Computed values

Calculations on Pb2PtLaSi (space group I4mm, tetragonal) with r2SCAN+SOC yield a volume of 25 Å³/atom. Calculations on 6H-SiC (space group P63mc) (started as P63mc) with QSGW yield a calculated band gap of 3.3 eV. Experiment gives it a band gap of 3.0 eV (6H, indirect). With DFT (LDA), we obtain for CrRu5Si4 (space group P4/mmm) (remark: not the ground state) a calculated band gap of 0.0 eV. With DFT (PBEsol), we obtain for Rh2SrO6 (space group P-31m, trigonal) a volume of 13 Å³/atom. With SevenNet-l3i5 (machine-learned potential), we obtain for C12H12Cl12 (space group P-1) (remark: doubtful: it includes the strain energy of another functional's geometry) a formation energy of -0.2 eV/atom. With DFT (r2SCAN), we obtain for AlIn2AsSb2 (space group F222, orthorhombic) (+1% uniaxial strain along [001]) a lattice constant a of 3.114 Å, a lattice constant b of 7.873 Å, a lattice constant c of 24.25 Å, a density of 6.424 g/cm³, a mean distance to the nearest neighbour of 2.826 Å and a shortest distance from In to its first shell of neighbours of 2.847 Å. With DFT (PBEsol), we obtain for Ni2PtCo2Mn3 (space group Fmm2, orthorhombic) (-2.4% biaxial strain in the (001) plane) (remark: doubtful) a volume of 11 Å³/atom. With DFT (PBEsol), we obtain for Lu2NO (space group R-3m, rhombohedral) a volume of 13 Å³/atom. With vdW-DF, we obtain for Ru7Ni (space group Fm-3m, cubic) (remark: doubtful: it includes the strain energy of another functional's geometry) a formation energy of 0.2 eV/atom. With DFT (r2SCAN), we obtain for Ni3GeTe2 (space group P63/mmc) a density of states within about 0.4 eV of the Fermi level of 0.541 states/eV per atom. Calculations on IrCa2O4 (space group I4/mmm, tetragonal) with BEEF-vdW yield a density of states within about 0.2 eV of the Fermi level of 0.558 states/eV per atom, a shear modulus (Hill average) of 50.71 GPa, a Young's modulus (Hill average) of 135.8 GPa, an elastic constant C11 of 222.0 GPa, an elastic constant C12 of 138.1 GPa and an elastic constant C13 of 70.67 GPa. Calculations on ScYSe (space group P4/nmm, tetragonal) with SG4 yield an elastic constant C33 of 149.6 GPa, an elastic constant C44 of 56.35 GPa, a Poisson's ratio (Hill average) of 0.244, a longitudinal speed of sound in a polycrystal of 5.102 km/s, a transverse speed of sound in a polycrystal of 2.967 km/s and an elastic Debye temperature of 354.9 K. With r2SCAN+rVV10, we obtain for CoNiW2P4 (space group P-3m1) (+4.5% shear strain between [0001] and [1-100]) a calculated band gap of 0.0 eV. With hybrid DFT (HSE06), we obtain for TiPtS2Se2 (space group P-3m1) (on the lattice of TiSnS2Se2) a calculated smallest direct gap of 0.603 eV. With r2SCAN+rVV10, we obtain for TiZrSe2Te2 (space group P-3m1, trigonal) a formation energy of -1.1 eV/atom. With MEAM (force field), we obtain for NiFe5Mn2 (space group P4mm, tetragonal) (remark: without LO-TO splitting) a highest zone-center phonon of 276 cm-1.